First-principles data

At the rev-vdW-DF2 level, the (11-20) surface of hexagonal Mo1 P1 in P-6m2 (slab thickness = 8.1 Å) (remark: doubtful: it includes the strain energy of another functional's geometry) shows a surface energy of 2.77 J/m².

According to GGA-PBEsol, a neutral Zr vacancy in Hf2ZrC3 in P-3m1 (24-atom cell, from the pure elements) has a formation energy of 9.61 eV.

According to PET-MAD-S 1.6 (machine-learned potential), orthorhombic Cd2 S1 Se2 Te1 Zn2 in Pmm2 has a bulk modulus of 52 GPa.

According to SevenNet-0 (machine-learned potential), CdZnO2 in P3m1 has a volume of 14.6 Å³ per atom.

At the GGA-PBEsol level, the (11-20) surface of hexagonal-diamond Ge in P6_3/mmc (H-terminated 4.0 Å slab) shows a distance between the film's outermost nuclei other than H of 1.929 Å and a shortest distance between two atoms other than H of 2.426 Å.

At the PET-OMat-S (machine-learned potential) level, tetragonal Cs1 Fe1 Mo1 P2 in I-4m2 shows a formation energy of -0.40 eV per atom.

According to PET-OMAD-S (machine-learned potential), the (100) surface of trirutile ZnSb2O6 (slab thickness = 7.0 Å) has a surface energy of 1.16 J/m².

At the GGA-PBEsol level, the (010) surface of příbramite (CuSbSe2) in Pnma (slab thickness = 6.1 Å) shows an ionization potential of 4.76 eV. In the lab, CuSbSe2 (Pnma) shows an ionisation energy of 4.88 eV (hydrazine solution-processed film).

At the GGA-PBEsol level, Zr_Se^{×} (site 4 of 5) in a sheet of Hf2 Se5 Te1 Zr1 (27-site supercell, all Δμ = 0 relative to the elemental phases) shows a formation energy of 4.32 eV.

At the HSE06@PBE level, the (11-20) surface of wurtzite ZnS in P6_3mc (slab thickness = 7.7 Å) shows a calculated smallest direct gap of 3.752 eV. When bulk ZnS (2H, P63mc) is measured, the band gap is 3.91 eV (2 K, gap at Gamma).

At the GGA-PBEsol level, the (11-20) surface of L11 PtAg (slab thickness = 6.9 Å) shows a surface energy of 1.83 J/m².

According to PET-OMAD-S (machine-learned potential), the (110) surface of tetragonal Al1 Cu1 in P4/mmm (slab thickness = 9.8 Å) has a surface energy of 1.27 J/m².

At the MACE-MPA-0 (machine-learned potential) level, the (110) surface of Heusler FeCo2In in Fm-3m (6.2 Å film) shows a surface energy of 1.58 J/m².

At the GGA-PBEsol level, cubic As1 Cu1 O6 Sr2 in Fm-3m shows a lattice constant a of 7.674 Å.

At the GGA-PBEsol level, a freestanding sheet of monoclinic Hf1 S2 Se2 Ti1 in P2/m (1-layer) shows a work function of 5.50 eV.

According to GGA-PBE, Mn_Co in tetragonal Co1 Fe1 Ti2 in P4/mmm (25% Mn-doped) has a lattice constant a of 4.196 Å, a lattice constant c of 2.963 Å, a mean distance from the doped site to its 8 nearest neighbours of 2.551 Å and a change in volume per atom of -0.448 %.

At the GGA-PBEsol level, Vac_Nb^{×} in rhombohedral Li2 Nb1 O6 Ta1 in R-3 (40-site supercell, all Δμ = 0 relative to the elemental phases) shows a formation energy of 18.50 eV.

At the r²SCAN level, the (11-20) surface of rhombohedral Ni1 Pd1 Si4 in R-3m (slab thickness = 7.9 Å) shows a density of states within about 0.2 eV of the Fermi level of 0.271 states/eV per atom.

According to GGA-PBEsol, S_Cl in tetragonal Cl4 K2 Pt1 in P4/mmm (substitution level 1/16) (remark: doubtful: it includes the strain energy of another functional's geometry) has a substitution energy of 2.00 eV.

At the PBE0@PBE level, the (100) surface of GeSiO4 in P-421m (8.6 Å film) shows a calculated smallest direct gap of 5.650 eV.

At the PBE+D3(BJ) level, orthorhombic Li5 Na1 S6 in Amm2 (remark: doubtful: it includes the strain energy of another functional's geometry) shows a formation energy of -1.02 eV per atom.

At the r²SCAN+rVV10 level, Vac_Fe^{×} in rhombohedral BiFeO3 in R3c (40-site supercell) shows a calculated widest gap near the Fermi level of 0.562 eV and a calculated gap between filled and empty levels of 0.562 eV.

At the GGA-PBEsol level, the (11-20) surface of CuPt-type GaAs0.5Sb0.5 (slab thickness = 6.3 Å) shows an ionization potential of 4.72 eV.

According to GGA-PBE, tetragonal ordered Sc0.5In0.5N in P4/mmm has a bulk modulus of 178 GPa.